GGA-PBEsol run on AlBN2 (P3m1), under 8 GPa pressure finished: lattice constant a = 2.819 Å, lattice constant c = 4.633 Å, density = 3.426 g/cm³, mean distance to the nearest neighbour = 1.628 Å, shortest distance from N to its first shell of neighbours = 1.508 Å, longest distance from N to its first shell of neighbours = 1.872 Å